Computed values

optB88-vdW gives Sr2SnSe5 (P2_12_12) a calculated bandgap of 0.78 eV.
PBE predicts that BiNbO4 (bismuth niobate) (Pnna) (remark: of the electrons alone, at long wavelengths) has an optical index n of 2.43 and a birefringence of 0.109.
PBE0 predicts that Rb3Nb2AsSe11 (Cc) has an a-axis lattice constant of 15.290 Å, a b of 13.795 Å, a c lattice constant of 10.194 Å and an interaxial angle β of 98.50 deg.
rev-vdW-DF2 gives SrFe2As2 (Sr-122) (I4/mmm) an enthalpy of formation of -0.59 eV per atom.